{"compound": "amorphous Al2O3 on an amorphous InGaZnO4 substrate", "system": "In atom (bonded to 5 O at 2.08 to 2.44 Å; 2.4 Å from the defect's centre; 6.0 Å into the amorphous InGaZnO4 from the other interface) at an O vacancy with added F (charge +1; 6.0 Å into the amorphous InGaZnO4 from the interface) in a stack", "method": "HSE06 ΔSCF", "remark": "atoms' shifts narrowly missed their lab check; one small model of the interface; includes a wider rearrangement of the stack", "In 3d core-level shift with respect to the mean binding energy in the interior of a-InGaZnO4 without the defect [eV]": 0.31}
{"compound": "amorphous In-Ga-Zn oxide (In:Ga:Zn = 3:1:1)", "system": "In atom (neighbours O at 2.05, 2.12, 2.14, 2.17, 2.23 and 2.63 Å; nearest metal In at 3.13 Å; 2.89 Å from the defect) at interstitial H (charge +1; as a hydroxyl; nearest metals In at 2.3 Å, In at 2.6 Å, In at 2.7 Å, In at 2.9 Å and In at 3.3 Å)", "method": "HSE06 ΔSCF on r2SCAN geometries", "remark": "not checked against measurements; a learned potential made the glass; includes a lasting rearrangement of the glass; without the cell's charged background, about 0.2 eV higher per unit of positive charge", "In 3d BE shift vs. mean In BE of the defect-free film [eV]": -0.40}
{"compound": "amorphous In-Ga-O with In:Ga = 1:1", "system": "In atom (neighbours O at 2.07, 2.07, 2.10 and 2.19 Å; H at 1.90 Å; nearest metal Ga at 3.29 Å; 1.9 Å from the defect) at an O vacancy holding two H (charge 0; as two H on metals; the missing O was bonded to 3 In and 1 Ga; nearest metals In at 1.9 Å, In at 2.1 Å, Ga at 2.4 Å, In at 2.5 Å and In at 3.9 Å)", "method": "HSE06 ΔSCF on r2SCAN geometries", "remark": "not checked against measurements; a learned potential made the glass", "In 3d BE shift vs. mean In BE of the defect-free film [eV]": 0.10}
{"compound": "amorphous In-Zn-O with In:Zn = 5:1", "system": "In atom (neighbours O at 2.12, 2.17, 2.18, 2.26 and 2.31 Å; H at 1.94 Å; nearest metal Zn at 3.22 Å; 1.94 Å from the defect) at interstitial H (charge -1; as H on metal; nearest metals In at 1.9 Å, In at 2.0 Å, In at 2.9 Å, In at 3.1 Å and In at 3.3 Å)", "method": "HSE06 ΔSCF on r2SCAN geometries", "remark": "not checked against measurements; a learned potential made the glass; usually not the lowest form at this charge; includes a lasting rearrangement of the glass; without the cell's charged background, about 0.2 eV higher per unit of positive charge", "In 3d BE shift vs. mean In BE of the defect-free film [eV]": 0.11}
{"compound": "amorphous In-Ga-O with In:Ga = 2:1", "system": "In atom (with a share of the trapped electrons; neighbours O at 2.12, 2.21 and 2.28 Å; nearest metal In at 3.28 Å; 3.05 Å from the defect) at an O vacancy holding one H (charge -1; as H on metal; the missing O was bonded to 2 In and 1 Ga; nearest metals Ga at 1.9 Å, In at 2.2 Å, In at 2.3 Å, In at 3.0 Å and In at 3.6 Å)", "method": "LAK ΔSCF on r2SCAN geometries", "remark": "not checked against measurements; a learned potential made the glass; it may ionize in a larger cell; metals trap two of the electrons, and in HSE06 such forms are almost never as stable as charge +1; includes a lasting rearrangement of the glass; without the cell's charged background, about 0.2 eV higher per unit of positive charge", "In 3d BE shift vs. mean In BE of the defect-free film [eV]": -0.60}
{"compound": "a-InGaZnO (In:Ga:Zn = 3:2:1)", "system": "In atom (neighbours O at 2.16, 2.20, 2.23, 2.27 and 2.29 Å; H at 1.84 Å; nearest metal Ga at 3.13 Å; 1.84 Å from the defect) at interstitial H (charge -1; as H on metal; nearest metals In at 1.8 Å, In at 1.9 Å, Ga at 2.9 Å, Ga at 3.0 Å and Ga at 3.1 Å)", "method": "HSE06 ΔSCF on r2SCAN geometries", "remark": "not checked against measurements; a learned potential made the glass; usually not the lowest form at this charge; includes a lasting rearrangement of the glass; without the cell's charged background, about 0.2 eV higher per unit of positive charge", "In 3d BE shift vs. mean In BE of the defect-free film [eV]": 0.25}
{"compound": "amorphous In-Ga-O with In:Ga = 3:1", "system": "In atom (neighbours O at 2.08, 2.13, 2.17, 2.19, 2.42 and 2.44 Å; nearest metal In at 3.27 Å; 2.18 Å from the defect) at an O vacancy (charge +2; the missing O was bonded to 4 In; nearest metals In at 2.1 Å, In at 2.2 Å, In at 2.4 Å, In at 2.6 Å and In at 3.5 Å)", "method": "r2SCAN ΔSCF", "remark": "not checked against measurements; a learned potential made the glass; the structure isn't a minimum in HSE06; without the cell's charged background, about 0.2 eV higher per unit of positive charge", "In 3d BE shift vs. mean In BE of the defect-free film [eV]": 0.35}
{"compound": "a-InGaZnO (In:Ga:Zn = 2:1:1)", "system": "In atom (neighbours O at 2.10, 2.14, 2.15, 2.16 and 2.17 Å; nearest metal Zn at 3.14 Å; 3.8 Å from the defect) at interstitial H (charge +1; as a hydroxyl; nearest metals Zn at 2.5 Å, In at 2.6 Å, Zn at 2.7 Å, Ga at 2.9 Å and Zn at 2.9 Å)", "method": "HSE06 ΔSCF on r2SCAN geometries", "remark": "not checked against measurements; a learned potential made the glass; includes a lasting rearrangement of the glass; without the cell's charged background, about 0.2 eV higher per unit of positive charge", "In 3d BE shift vs. mean In BE of the defect-free film [eV]": 0.12}
{"compound": "wurtzite GaN", "space_group": "P63mc", "system": "In on Ga's site next to interstitial Be, charge +2, atom: In with 4 N at 2.09 to 2.21 Å, part of the defect", "method": "PBEsol ΔSCF on r2SCAN geometries", "remark": "such values missed their lab check, which had only other elements", "In 3d binding energy minus that of indium substituting for gallium in charge state 0 [eV]": 0.99}
{"compound": "amorphous phase of InGaZnO4 (3 K/ps quench)", "system": "In atom (with a share of the trapped electrons; neighbours O at 2.22, 2.22, 2.25, 2.50 and 2.58 Å; nearest metal In at 2.86 Å; 1.9 Å from the defect) at an O vacancy (charge 0; the missing O was bonded to 2 In and 2 Zn; nearest metals In at 1.9 Å, In at 1.9 Å, Zn at 2.2 Å, Zn at 2.3 Å and Ga at 3.4 Å)", "method": "HSE06 ΔSCF on r2SCAN geometries", "remark": "not checked against measurements; a learned potential made the glass", "In 3d BE shift vs. mean In BE of the defect-free film [eV]": 0.27}
{"compound": "amorphous In-Ga oxide (In:Ga = 1:2)", "system": "In atom (with a share of the trapped electrons; neighbours O at 2.08, 2.30, 2.33, 2.39 and 2.41 Å; nearest metal In at 2.92 Å; 2.48 Å from the defect) at interstitial H (charge -1; as a hydroxyl; nearest metals In at 2.5 Å, In at 2.5 Å, In at 2.5 Å, Ga at 2.9 Å and Ga at 3.1 Å)", "method": "r2SCAN ΔSCF", "remark": "not checked against measurements; a learned potential made the glass; metals trap two of the electrons, and in HSE06 such forms are almost never as stable as charge +1; includes a lasting rearrangement of the glass; without the cell's charged background, about 0.2 eV higher per unit of positive charge", "In 3d BE shift vs. mean In BE of the defect-free film [eV]": -0.57}
{"compound": "amorphous In2O3", "system": "In atom (neighbours O at 2.09, 2.11, 2.17, 2.25, 2.30 and 2.37 Å; nearest metal In at 3.21 Å), quenched structure 5, no defects", "method": "HSE06 ΔSCF on r2SCAN geometries", "remark": "not checked against measurements; a learned potential made the glass", "In 3d BE shift vs. mean In BE of the defect-free film [eV]": -0.13}
{"compound": "a-InGaZnO (In:Ga:Zn = 1:1:4)", "system": "In atom (with a share of the trapped electrons; neighbours O at 2.08, 2.09 and 2.12 Å; nearest metal In at 2.77 Å; 3.54 Å from the defect) at interstitial H (charge -1; as a hydroxyl; nearest metals Zn at 2.5 Å, Zn at 2.5 Å, In at 2.7 Å, Zn at 2.7 Å and Zn at 2.8 Å)", "method": "HSE06 ΔSCF on r2SCAN geometries", "remark": "not checked against measurements; a learned potential made the glass; metals trap two of the electrons, and in HSE06 such forms are almost never as stable as charge +1; includes a lasting rearrangement of the glass; without the cell's charged background, about 0.2 eV higher per unit of positive charge", "In 3d BE shift vs. mean In BE of the defect-free film [eV]": -0.20}
{"compound": "a-InGaZnO (In:Ga:Zn = 2:1:2)", "system": "In atom (neighbours O at 2.07, 2.13, 2.20 and 2.21 Å; H at 1.83 Å; nearest metal Ga at 2.94 Å; 1.83 Å from the defect) at interstitial H (charge -1; as H on metal; nearest metals In at 1.8 Å, In at 2.0 Å, Zn at 2.4 Å, Zn at 2.7 Å and In at 3.2 Å)", "method": "LAK ΔSCF on r2SCAN geometries", "remark": "not checked against measurements; a learned potential made the glass; usually not the lowest form at this charge; without the cell's charged background, about 0.2 eV higher per unit of positive charge", "In 3d BE shift vs. mean In BE of the defect-free film [eV]": -0.01}
{"compound": "amorphous In-Zn-O with In:Zn = 2:1", "system": "In atom (neighbours O at 2.04, 2.15, 2.16, 2.21 and 2.24 Å; nearest metal Zn at 3.15 Å; 2.49 Å from the defect) at an O vacancy (charge +2; the missing O was bonded to 3 In and 1 Zn; nearest metals Zn at 2.0 Å, In at 2.4 Å, In at 2.5 Å, In at 2.6 Å and In at 3.3 Å)", "method": "r2SCAN ΔSCF", "remark": "not checked against measurements; a learned potential made the glass; without the cell's charged background, about 0.2 eV higher per unit of positive charge", "In 3d BE shift vs. mean In BE of the defect-free film [eV]": 0.23}
{"compound": "amorphous In-Zn oxide (In:Zn = 1:1)", "system": "In atom (with a share of the trapped electrons; neighbours O at 2.07, 2.10 and 2.19 Å; nearest metal In at 2.92 Å; 1.41 Å from the defect) at an O vacancy (charge 0; the missing O was bonded to 4 In; nearest metals In at 1.4 Å, In at 2.0 Å, In at 2.4 Å, In at 2.5 Å and Zn at 3.3 Å)", "method": "r2SCAN ΔSCF", "remark": "not checked against measurements; a learned potential made the glass", "In 3d BE shift vs. mean In BE of the defect-free film [eV]": 0.02}
{"compound": "amorphous In-Ga-Zn oxide (In:Ga:Zn = 2:3:1)", "system": "In atom (with a share of the trapped electrons; neighbours O at 2.09, 2.24, 2.32, 2.36 and 2.43 Å; nearest metal Ga at 2.66 Å; 1.85 Å from the defect) at an O vacancy (charge 0; the missing O was bonded to 2 In and 2 Ga; nearest metals Ga at 1.6 Å, In at 1.8 Å, In at 2.5 Å, Ga at 2.8 Å and Zn at 2.9 Å)", "method": "HSE06 ΔSCF on r2SCAN geometries", "remark": "not checked against measurements; a learned potential made the glass", "In 3d BE shift vs. mean In BE of the defect-free film [eV]": -0.13}
{"compound": "amorphous In-Ga-O with In:Ga = 1:5", "system": "In atom (with a share of the trapped electrons; neighbours O at 2.15, 2.17, 2.19 and 2.44 Å; H at 1.89 Å; nearest metal Ga at 2.66 Å; 1.74 Å from the defect) at an O vacancy holding one H (charge -1; as H on metal; the missing O was bonded to 1 In and 2 Ga; nearest metals Ga at 1.6 Å, In at 1.7 Å, Ga at 2.2 Å, Ga at 3.3 Å and In at 3.4 Å)", "method": "r2SCAN ΔSCF", "remark": "not checked against measurements; a learned potential made the glass; metals trap two of the electrons, and in HSE06 such forms are almost never as stable as charge +1; includes a lasting rearrangement of the glass; without the cell's charged background, about 0.2 eV higher per unit of positive charge", "In 3d BE shift vs. mean In BE of the defect-free film [eV]": -0.53}
{"compound": "a-InGaZnO (In:Ga:Zn = 4:2:3)", "system": "metal with a share of the trapped electrons at interstitial H (charge -1; with two electrons trapped on metals)", "method": "HSE06 ΔSCF on r2SCAN geometries", "remark": "not checked against measurements; a learned potential made the glass; without the cell's charged background, about 0.2 eV higher per unit of positive charge; most sites may ionize in a larger cell; some sites include a lasting rearrangement of the glass; most sites are probably less stable than at charge +1", "avg. ΔBE(In 3d) (30 In sites, vs. mean In BE of the defect-free film) [eV]": -0.53, "lowest shift in In 3d core-electron binding energy (ΔCEBE) among 30 indium sites, measured from the indium mean in the defect-free film [eV]": -1.23, "In 3d chemical shift with respect to the average In 3d binding energy in the defect-free film, highest of 30 sites where that atom is indium [eV]": 0.09, "average In 3d binding energy shift of the 9 In atoms coordinated by 3 O, with respect to the In average in the defect-free film [eV]": -0.50, "average In 3d binding energy shift of the 16 In atoms coordinated by 4 O, with respect to the In average in the defect-free film [eV]": -0.54}
{"compound": "InP", "system": "Li(In), charge -2, atom: In with 4 P at 2.52 to 2.58 Å, 4.1 Å from the defect", "method": "r2SCAN ΔSCF", "remark": "such values missed their lab check, which had only other elements; one k-point can split like atoms by about 0.3 eV", "In 3d core-level binding energy shift from the defect-free crystal [eV]": -0.57, "In 3d initial-state CLS vs. defect-free bulk [eV]": -0.58, "final-state relaxation contribution to the In 3d BE shift from the perfect-lattice value [eV]": 0.01}
{"compound": "amorphous In-Zn-O with In:Zn = 1:3", "system": "In atom (neighbours O at 2.05, 2.13, 2.22, 2.23, 2.28 and 2.44 Å; nearest metal In at 3.20 Å; 2.62 Å from the defect) at interstitial H (charge +1; as a hydroxyl; nearest metals Zn at 2.4 Å, In at 2.5 Å, Zn at 2.5 Å, In at 2.6 Å and Zn at 3.0 Å)", "method": "HSE06 ΔSCF on r2SCAN geometries", "remark": "not checked against measurements; a learned potential made the glass; without the cell's charged background, about 0.2 eV higher per unit of positive charge", "In 3d BE shift vs. mean In BE of the defect-free film [eV]": 0.38}
{"compound": "amorphous In-Ga-Zn oxide (In:Ga:Zn = 1:3:6)", "system": "In atom (neighbours O at 2.11, 2.12, 2.21, 2.21, 2.27 and 2.32 Å; nearest metal Ga at 3.02 Å), defect-free, quenched sample 6", "method": "LAK ΔSCF on r2SCAN geometries", "remark": "not checked against measurements; a learned potential made the glass", "In 3d BE shift vs. mean In BE of the defect-free film [eV]": -0.26}
{"compound": "a-InGaZnO (In:Ga:Zn = 1:2:1)", "system": "In atom (with a share of the trapped electrons; neighbours O at 2.06, 2.15, 2.33 and 2.64 Å; nearest metal Zn at 2.53 Å; 3.44 Å from the defect) at interstitial H (charge -1; as a hydroxyl; nearest metals Zn at 2.3 Å, Zn at 2.4 Å, Ga at 2.6 Å, Zn at 2.8 Å and Ga at 3.1 Å)", "method": "r2SCAN ΔSCF", "remark": "not checked against measurements; a learned potential made the glass; metals trap two of the electrons, and in HSE06 such forms are almost never as stable as charge +1; without the cell's charged background, about 0.2 eV higher per unit of positive charge", "In 3d BE shift vs. mean In BE of the defect-free film [eV]": -0.37}
{"compound": "a-InGaZnO (In:Ga:Zn = 1:1:2)", "system": "In atom (with a share of the trapped electrons; neighbours O at 2.10, 2.19, 2.20 and 2.30 Å; nearest metal Zn at 2.87 Å; 1.86 Å from the defect) at an O vacancy (charge 0; the missing O was bonded to 1 In, 1 Ga and 2 Zn; nearest metals Zn at 1.8 Å, In at 1.9 Å, Zn at 1.9 Å, Ga at 2.5 Å and Zn at 3.4 Å)", "method": "HSE06 ΔSCF on r2SCAN geometries", "remark": "not checked against measurements; a learned potential made the glass", "In 3d BE shift vs. mean In BE of the defect-free film [eV]": -0.06}